DFT results

Calculations on the reaction Y* + Hacnac(g) → Y(acnac)* + H* (on O) (acnac = 4-iminopent-2-en-2-olate) at a top Y atom (originally bonded to 5 O) on clean Y2O3(111) slab with the bixbyite structure (simulation cell with a 1.94 nm² cross-section parallel to the surface) with HSE06-D3(BJ)//r2SCAN+rVV10 (remark: not checked against measurements; a state may be metastable) yield a ligand uptake energy (negative = exothermic) of -2.42 eV. With a collision-limit estimate on CCSD(T)//PBE0-D3(BJ) with Lindemann falloff, we obtain for the gas-phase reaction EtCpH → cyclo[C(CH2)CH2CHCHCH] + CH3 (EtCpH: 1-ethylcyclopentadiene) (remark: not checked against measurements) a decadic logarithm of the maximum rate coefficient in s⁻¹ at 300 °C in 100 Pa of N2 of -7.6. With r2SCAN+rVV10, we obtain for the etch step (*O)SiF3 + PF5(g) → *OPF4 + SiF4(g) (PF5 breaking the last Si-O back bond; once the site has reacted with 2 HF) on low-cristobalite SiO2(101) carrying 4.9 single silanol (≡Si–OH) sites per nm² (computational cell spanning 1.63 nm² in the surface plane) a post-reaction outward dipole of the simulation cell minus that of the pre-reaction surface (any gas-phase product excluded) of 0.06 e Å. With r2SCAN+rVV10, we obtain for tetrakis(ethylmethylamido)hafnium adsorbed on a full inhibitor layer of acetic acid (bound by AcOH → C2H3O2* + ½ H2; 6.7 per nm²), less one molecule per cell, on clean Cu(111) surface (cell footprint 1.48 nm²) a smallest adsorbate–inhibitor H–H separation of 2.27 Å, a Hf height of the precursor above the pristine layer's top heavy atom of 3.8 Å and a net molecular charge in the adsorbed state (Bader partitioning) of 0.02 e. With r2SCAN on r2SCAN+rVV10 geometries, we obtain for intact adsorbed MgCp2 on bare Ru(0001) (coverage 0.99 per nm²) (remark: partly dissociated, with a bond stretched by over 18%) a Φ (with adsorbate) of 3.46 eV. With r2SCAN, we obtain for a Li dopant on a Ti site in C54-titanium disilicide (remark: not checked against measurements) an Ω_rel of 0.9 Å3, a dE_f/dε for biaxial strain in the (001) plane, tension positive of 20 meV/% and a formation energy change per unit tensile strain under [100] uniaxial stress of 31 meV/%. With rev-vdW-DF2 on r2SCAN+rVV10 geometries, we obtain for the reaction C=C + H2O → C(OH)-CH of one molecule with one C=C bond in amorphous hydrogenated carbon (a-C:H) containing 36 at.% hydrogen (C96H54 model) (at one 1.34 Å bond picked as typical, with the attacked C bonded to 1 H and 2 C, and the double bond's other C to 3 C at angles of 117° and 126° to the bond) (remark: not checked against measurements; the glass is a bond-switching model) a reactant complex energy with respect to the isolated molecule and the empty glass of 0.41 eV. Calculations on an O atom (bonded to 3 In and 1 Zn; 2.84 Å from the defect) at an O vacancy (charge +2; the missing O was bonded to 1 In, 1 Ga and 2 Zn; nearest metals Zn at 1.7 Å, Zn at 2.1 Å, Ga at 2.3 Å, In at 2.7 Å and Zn at 3.1 Å) in amorphous In-Ga-Zn oxide (In:Ga:Zn = 1:1:4) with r2SCAN (remark: such values missed their lab check; a learned potential made the glass) yield a ¹⁷O NMR quadrupolar coupling parameter C_Q of 2.20 MHz and an electric-field-gradient (EFG) asymmetry η of 0.64. With r2SCAN+rVV10, we obtain for a free-standing (100) film of 8 cation layers cut from monoclinic (P21/c) Hf0.5Zr0.5O2 (Hf and Zr in alternate planes, bare) (remark: not checked against measurements) a bond length averaged over cation layer 1 as counted from each of the two surfaces of 2.078 Å, a bond length averaged over cation layer 2 as counted from each of the two surfaces of 2.130 Å, a bond length averaged over cation layer 3 as counted from each of the two surfaces of 2.135 Å and a bond length averaged over cation layer 4 as counted from each of the two surfaces of 2.134 Å. With PBEsol + Boltzmann transport with a constant mean free path, we obtain for Na3B20 [Cmmm] (r2SCAN structure, axes c < a < b) (remark: not checked against measurements) a three-axis-averaged transverse orbital Δρ/ρ(0) at Bℓ = 100 T nm (ℓ the mean free path) of 1.8 %, a three-axis-averaged transverse orbital Δρ/ρ(0) at Bℓ = 1000 T nm (ℓ the mean free path) of 45 %, a longitudinal orbital MR ratio [ρ(B) − ρ(0)]/ρ(0) at Bℓ = 100 T nm, three-axis mean of 0.43 % and a longitudinal orbital MR ratio [ρ(B) − ρ(0)]/ρ(0) at Bℓ = 1000 T nm, three-axis mean of 8.1 %. Calculations on Cd on Si's site in β-Si3N4 [P63/m] (in its lowest form at each charge) with DD-r2SCAN (remark: not checked against measurements) yield an E(−/2−) - E_VBM of 2.06 eV, a dε(-1/-2)/dP, referenced to the VBM of 2 meV/GPa and a d(EC − ET)/dp, -1/-2 level of 12 meV/GPa. Calculations on the splitting in aqueous solution, by the F⁻ anion with the NH4⁺ cation, of the Si–N bond in the Si(NH2)3-NH2 cluster used to model silicon nitride (microsolvated by 3 additional H2O, c(preassociated etchant) = 1 mol/L, associative path) with LC-ωPBE-D3(BJ)/SMD//B3LYP-D4 (remark: this method missed its lab check) yield a G_rel of the reactant complex (RC) at 25 °C, with the infinitely separated reactants set to zero of 17.3 kJ mol⁻¹, an activation free energy from the separated reactants to the first transition state (Si–F bond formation) at 25 °C of 41.2 kJ mol⁻¹, a relative free energy ΔG of the adduct IM1 at 25 °C (separated reactants taken as zero) of -11.4 kJ mol⁻¹, a Gibbs free energy change from the separated reactants to the second intermediate, an adduct, at 25 °C of -10.3 kJ mol⁻¹, a ΔG_TS2 relative to the free reactants (Si-N breaking, T = 25 °C) of 8.7 kJ mol⁻¹ and a product-complex free energy at 25 °C, referenced to the free reactants of -47.7 kJ mol⁻¹. Calculations on the reaction Hf(OtBu)4 → Hf(OtBu)3* + OtBu* (Hf(OtBu)4 = tetrakis(tert-butoxo)hafnium) on a-HfO2 with an OH site density of 6.7 sites/nm² (cell footprint 2.39 nm²) with HSE06-D3(BJ)//r2SCAN+rVV10 (remark: r2SCAN+rVV10 missed its lab check on barriers; a higher saddle may lie on the way; an approximate top, which may be no true saddle; one patch of a glass that a learned potential made) yield an activation energy from the adsorbed state of 0.95 eV and an ETS relative to the separated reactants of -1.57 eV. Calculations on a regular Al-O bond near the amorphous Al2O3/bixbyite In2O3(001) interface (0.4 Å into the amorphous Al2O3 from interface 1, total charge 0, reaction: Al-O + H2 → Al-H + H-O) with r2SCAN (remark: one path at one site in one model; the bonds that change differ from those named; not checked against measurements) yield a barrier for the forward reaction of 1.23 eV, an activation energy for the reverse reaction, Ea,r of 0.13 eV and an energy change of the reaction (products minus reactants) of 1.10 eV. Calculations on the reaction Hf(NMe2)4 → Hf(NMe2)3* + NMe2* (Hf(NMe2)4 = tetrakis(dimethylamido)hafnium) at a full inhibitor layer of acetic acid (bound by AcOH + OH* → C2H3O2* + H2O; 5.6 per nm²) on Cu2O(100) with 5.6 bridging OH/nm² (model of native copper oxide) (cell footprint 1.43 nm²) with optB88-vdW//r2SCAN+rVV10 (remark: not checked against measurements; a surface atom is drawn up, over an unknown barrier; in the adsorbed product the ligand only bridges to the surface) yield a ΔEr for forming the adsorbed products from the non-interacting reactants of 1.35 eV. With harmonic transition-state theory on RPBE//rev-vdW-DF2, we obtain for cyclo[CH(SiH2)CHCHCHCH](ads) → C5H5(ads) + SiH2(ads) over Si-terminated Mo3Si (110) a log10(kf/s⁻¹) at 200 °C of 11.3, a log10(kf/s⁻¹) at 300 °C of 11.7, a log10(kf/s⁻¹) at 400 °C of 12.0 and a base-10 logarithm of the per-site reverse rate constant in s⁻¹ at 300 °C and unit coverages of 9.5. With r2SCAN, we obtain for the 12 O atoms (those within 4 Å of the defect) at an O vacancy holding one H (charge +1; as H on metal; the missing O was bonded to 2 In, 1 Ga and 1 Zn; nearest metals Ga at 1.9 Å, Zn at 2.5 Å, In at 2.7 Å, In at 3.1 Å and In at 3.6 Å) in amorphous indium gallium zinc oxide with an atomic ratio of In:Ga:Zn = 3:2:1 (remark: not checked against measurements; a learned potential made the glass; without the cell's charged background, about 0.2 eV higher per unit of positive charge) a mean O 1s ΔBE (initial state, same atoms, defective minus defect-free) of 0.12 eV. With r2SCAN on r2SCAN+rVV10 geometries, we obtain for a surface O atom (bonded to 2 Zr; accepting an H bond from N; 0.4 Å below the adsorbate-free surface's top heavy atom) beside reacted Hf(NEtMe)4 (turned into C12H33HfN4 (with H from the slab, on O and Zr)) on hydroxylated monoclinic ZrO2 (-111) facet with 4.5 μ-OH groups per nm² (coverage = 0.75/nm2) (remark: other products may be lower) a Bader charge on O in the ground state of -1.25 e and a Q_Bader of O (final state, incl. core-hole charge) of -0.78 e. With r2SCAN, we obtain for F at an interstitial site in tantalum disilicide [P6222, hexagonal] (another low-lying interstitial site, fluorine adjacent to 2 silicon and 1 tantalum atoms, 1.16 Å from the nearest silicon position in the perfect crystal) a F vibrational energy ħω (lowest of three modes, frozen host lattice) of 29 meV, a F vibrational energy ħω (middle of three modes, frozen host lattice) of 40 meV and a highest F vibrational frequency ħω in the rigid-lattice approximation of 54 meV. Calculations on off-center N on Si's site in ZrSi2 [Cmcm] (the 4c Si site whose nearest neighbor is Si at 2.60 Å) with RPBE (remark: not checked against measurements) yield a formation energy relative to the most stable N site in the extreme Zr-rich limit, where a native defect has zero formation energy of 0.67 eV, a formation energy relative to the most stable N site in the extreme Si-rich limit, where a native defect has zero formation energy of 2.30 eV and a relative formation energy of N (most stable site = 0) at chemical potentials midway between the two limits of 0.77 eV. With DD-PBE0 on r2SCAN geometries, we obtain for a single Ru impurity atom in fluorosilicate glass (FSG) (SiOF) with 7% F (q = +1, mean over supercells) (remark: not checked against measurements; the glass is a bond-switching model) an Em for migration 10 Å away from the lowest-energy site of 0.49 eV. With rev-vdW-DF2, we obtain for Ru3 cluster on defective freestanding 1L-MoS2, with 1 of every 16 top-face S atoms missing (unreacted adsorbed state) (remark: the same calculation in r2SCAN+rVV10 missed its lab check) an energy of the heaped or upright form less the flat-lying form of 1.10 eV. With r2SCAN, we obtain for Ge on Al's site next to interstitial O in alpha-Al2O3 [R-3c] (charge -3) a Bader effective charge of an individual O atom at a distance of 2.6 Å from the defect center of -1.61 e, a Bader effective charge of an individual Al atom at a distance of 2.7 Å from the defect center of 2.51 e, a Bader effective charge of an individual O atom at a distance of 3.1 Å from the defect center of -1.69 e, a Bader effective charge of an individual O atom at a distance of 3.4 Å from the defect center of -1.67 e, a Bader effective charge of an individual O atom at a distance of 3.5 Å from the defect center of -1.62 e and a Bader effective charge of an individual Al atom at a distance of 3.7 Å from the defect center of 2.52 e. Calculations on H2 adsorbed on Al-terminated γ-TiAl(110) with RPBE//rev-vdW-DF2 (remark: the same calculation in rev-vdW-DF2 missed its lab check) yield an adsorption energy E_ads (negative = bound) of 0.00 eV. Calculations on HfGa2 [I41/amd, tetragonal] (at the r2SCAN equilibrium geometry) with r2SCAN with spin–orbit coupling + Boltzmann transport with a constant relaxation time (remark: the same calculation in r2SCAN missed its lab check on Hall coefficients for a constant mean free path; a component's sign depends on the scattering that is assumed) yield an ordinary RH (B ∥ a, B → 0, 295 K) of 1.03 ×10⁻¹⁰ m³/C, a low-field ordinary RH (295 K, H ∥ c) of -2.46 ×10⁻¹⁰ m³/C and a direction-averaged ordinary low-field Hall coefficient RH at 295 K (negative for electrons) of -0.129 ×10⁻¹⁰ m³/C. With ωB97X-D3(BJ), we obtain for gaseous Ti(SiCl3)Cl3⁺ (doublet, rearranged, cation of: trichloro(trichlorosilyl)titanium) a Ti–Si distance of 3.254 Å and a shortest titanium–chlorine distance of 2.153 Å. Calculations on an In atom (neighbours O at 2.08, 2.10, 2.14, 2.20, 2.46 and 2.61 Å; nearest metal Ga at 3.03 Å; 4.34 Å from the defect) at an O vacancy (charge +1; the missing O was bonded to 2 In and 1 Zn; nearest metals Zn at 1.9 Å, In at 2.3 Å, In at 2.5 Å, Ga at 3.1 Å and Ga at 3.8 Å) in a-InGaZnO4 (low density, 5.24 g/cc) with r2SCAN (remark: not checked against measurements; a learned potential made the glass; this method's Ga and In couplings were 30 to 70% too small in two measured radicals; the isotropic part lacks core polarization; this form is never the stable one in HSE06) yield a ¹¹⁵In isotropic hyperfine coupling constant of 157 MHz, a principal hyperfine parameter Aii of ¹¹⁵In (smallest in magnitude) of 153 MHz, an intermediate-magnitude principal value of the ¹¹⁵In hyperfine tensor of 154 MHz and a principal hyperfine parameter Aii of ¹¹⁵In (largest in magnitude) of 165 MHz. Calculations on Ca/V co-doped zinc-blende AlN (8.33% Ca and 4.17% V, as fractions of cation sites) (fully relaxed Al42Ca4V2N48 supercell, one special quasi-random structure) with HSE06 on r2SCAN+rVV10 geometries (remark: not checked against measurements) yield a relative energy with respect to the wurtzite phase of 109.4 meV per formula unit. With RPBE//rev-vdW-DF2, we obtain for the reaction Si(CH3)2* → SiCH3* + CH3* on Co(0001) (remark: not checked against measurements) a reaction energy relative to isolated adsorbed species, without coadsorbate interactions of 0.08 eV. With CCSD(T)//ωB97X-D3(BJ), we obtain for dissociative ionization of gas-phase AlCl3(OH2) by electron impact to give AlCl2(OH2)⁺ + Cl + 2e⁻ (remark: not checked against measurements) a reaction threshold energy from thermochemistry at 0 K of 11.53 eV. With HSE06 on r2SCAN geometries, we obtain for a Ga atom (bonded to 4 O; 3.40 Å from the defect) at interstitial H (charge +1; as a hydroxyl; nearest metals In at 2.7 Å, In at 2.8 Å, In at 2.9 Å, In at 2.9 Å and In at 3.0 Å) in amorphous indium gallium zinc oxide with an atomic ratio of In:Ga:Zn = 2:3:1 (remark: such values missed their lab check; a learned potential made the glass) a ⁷¹Ga quadrupole coupling constant (C_Q) of -17.1 MHz. With ωB97X-D3(BJ), we obtain for the gas-phase ligand exchange HfF4 + Al(C2H5)3 → Hf(C2H5)F3 + Al(C2H5)2F an entropy of reaction at 298 K and 1 bar of 33.0 J/(mol K) and a reaction zero-point energy change ΔE_ZPE of -0.1 kJ mol⁻¹.